First-principles data

InCdAgS3 [Cm], (010) face, 6.1 Å slab / HSE06 / theoretical Eg (direct) 2.243 eV
Sc2Sr2BaO6 [I4/mmm] / SCAN+rVV10 / theoretical Eg (direct) 2.254 eV
Tl2O [R-3m] / LDA (VWN) / theoretical Eg (direct) 0.460 eV
Hf4ZrSe10 [C2/m], sheet, 1 layer / LDA / theoretical Eg (direct) 1.151 eV
Mg3SSe2 [Cc], (010) surface, 6.2 Å film / LDA / theoretical Eg (direct) 2.645 eV
Pb2Cs2STe2 [C2/m], (010) face, 7.9 Å slab / HSE06 / theoretical Eg (direct) 2.213 eV
BiAgSrBa [F-43m], (110) face, 5.7 Å slab / r2SCAN (remark: doubtful) / theoretical Eg (direct) 0.675 eV
Mg3BN3 [P4/mmm] / HSE06 / theoretical Eg (direct) 1.564 eV
ordered Mg0.4Cd0.6S [Imm2], (100) face, 8.1 Å slab / r²SCAN+D4 / theoretical Eg (direct) 2.768 eV
InLiSe2 [R-3m] / PBEsol+D3 / theoretical Eg (direct) 1.008 eV [experiment: InLiSe2 (orthorhombic, Pna21): band gap = 2.86 eV (direct)]
NaFrH2 [P4/nmm], (100) face, 4.5 Å slab / HSE06 / theoretical Eg (direct) 3.653 eV
AgNaC2 [P4/mmm] / HSE06 / theoretical Eg (direct) 2.840 eV